According to r2SCAN meta-GGA, Hf3Zr3PtNi (R3) has a bulk modulus K of 131 GPa.
According to r2SCAN meta-GGA, Te2SeSO8 (Cm) (+0.5% uniaxial strain along [010]) has a hole effective mass (harmonic mean over directions) of 3.471 m0, a strain energy of 0.202 meV atom⁻¹ and a σ_uniaxial (tensile > 0) of 1.149 GPa.
At the CAM-B3LYP level, Cs2Rb2NiPdSe4 (Pmm2) shows a computed minimum direct energy gap of 5.234 eV.
According to SevenNet-l3i5 (machine-learned potential), L12 ZrIr3 has an aggregate compressional wave velocity VP of 4.846 km s⁻¹, a transverse wave speed cT in a polycrystalline solid of 2.431 km s⁻¹ and a Debye temperature from elastic wave velocities of 323.3 K.
According to r2SCAN meta-GGA, Ge6SnSSe6 (R3m) has an arithmetic mean of the Voigt and Reuss shear moduli of 19.59 GPa, an isotropic Young's modulus in the Voigt–Reuss–Hill (VRH) scheme of 48.39 GPa, a C11 of 91.48 GPa, a C12 of 27.56 GPa and a C13 of 23.19 GPa.
According to HISS, C7H4Cl2O (P21) (+3% biaxial strain in the (001) plane, other dimensions held) has an electron effective mass of 3.63 m0.
According to revTPSS, LaCN2Cl (P21/m) has an electron effective mass of 1.94 m0.
According to TM, Y3GeC (Pm-3m) has an enthalpy of formation of -0.6 eV/atom.
According to HSE06+D3(BJ), InGaAlSe3 (Cm) (on the lattice of InGaAlTe3) has a computed minimum direct energy gap of 1.549 eV.
According to DD-r2SCANH, ordered Ga0.75Al0.25P0.5As0.5 (Fmm2) (+0.5% biaxial strain in the (100) plane) has a computed minimum direct energy gap of 2.132 eV.
According to HSE06 hybrid DFT, BaSr2Co3O6 (C2) has an enthalpy of formation of -2.1 eV/atom.
According to r2SCAN meta-GGA, Y2Re2CSi2 (C2/m) (at 9 GPa) has a density of states within about 0.2 eV of the Fermi energy of 0.498 states/eV per atom.
According to DD-r2SCANH, Ba4SiGe3N8 (P-4) has a computed energy band gap of 4.0 eV.
At the DFT (PBEsol) level, AuAg8 (I4/mmm) shows a volume of 17 A^3/atom.
According to HSE06+D3(BJ), CS2 (Cmce) (at 4 GPa) has a computed energy band gap of 3.0 eV.
At the HSE06+D3(BJ) level, W2HfS5Te (P3m1) (remark: doubtful: it includes the strain energy of another functional's geometry) shows an enthalpy of formation of -1.0 eV/atom.